Computed values

* Al₂NbZr₃C₂ (space group P3m1), (11-20) slab, slab thickness = 6.5 Å: DFT-HSE06 (remark: doubtful: it includes the strain energy of another functional's geometry) surface energy γ 2.2 J/m2
* SnNi₂ (space group P6₃/mmc), (10-10) slab, slab thickness = 11.0 Å: MACE-MPA-0 (machine-learned potential) surface energy γ 1.4 J/m2
* V₂CaO₆ (space group C2/c), (001) slab, slab thickness = 8.3 Å: DFT-r2SCAN surface energy γ 0.6 J/m2
* InCu₂Sc₂ (space group P4/mbm), (100) slab, slab thickness = 3.6 Å: PET-OMAD-S (machine-learned potential) surface energy γ 1.5 J/m2
* Zn₄AgAu₂ (space group R-3m), (0001) slab, slab thickness = 6.9 Å: DFT-PBEsol surface energy γ 1.0 J/m2
* CaTi2N3 (space group Immm), (010) surface, 4.1 Å film: mBEEF (remark: doubtful: it includes the strain energy of another functional's geometry) surface energy γ 1.3 J/m2
* MoTa₂Ge₂Si₄ (space group C2), (001) slab, slab thickness = 13.2 Å: DFT-HSE06 (remark: doubtful: it includes the strain energy of another functional's geometry) surface energy γ 2.1 J/m2
* Bi₄Y₅Se (space group I4/m), (100) slab, slab thickness = 19.4 Å: PET-OMAD-S (machine-learned potential) surface energy γ 0.8 J/m2